First-principles data

When Sr2TiSnO6 [I4/m] is calculated with RPBE (remark: doubtful: it includes the strain energy of another functional's geometry), the mixing energy relative to SrTiO3 and SrSnO3 in the I4/mcm structure is 4.498 meV per atom.

When ordered Ge0.5Si0.5O2 [I-4] is calculated with PBE, the a-axis length is 5.038 Å and the c is 7.519 Å.